We ran r²SCAN on indium aluminum phosphide (InAl2P3) [Imm2] and found that its lattice parameter a is 3.963 Å, its lattice parameter b is 11.89 Å, its unit-cell parameter c is 5.613 Å, its density ρ is 3.286 g/cm^3, its average nearest-neighbor distance is 2.392 Å and its min. Al–1NN distance is 2.361 Å.

We ran LAK on PdAu2Zn2 intermetallic [R-3m] (under an applied pressure of 4.5 GPa) and found that its density of states N(E) averaged over approximately E_F ± 0.2 eV is 0.207 states/eV per atom.

When BaSrSnS4 [Ama2] is calculated with MACE-MPA-0 (machine-learned potential), the polycrystalline transverse sound velocity is 2.020 km s⁻¹ and the θ_D^el is 216.4 K.

When yttrium zirconium nitride (YZr2N3) [I4/mmm] is calculated with AM05, the computed VBM–CBM gap is 0.00 eV.